DFT results

| Formula | Space group | Method | min. optical phonon freq. at Γ (imag. as negative) [cm^-1] |
|---|---|---|---|
| Hf4Mn2Fe3Co3 | R-3m | MACE-MPA-0 (machine-learned potential) | 70.15 |
| Ba2AuN | Cmcm | MACE-MPA-0 (machine-learned potential) | 23.76 |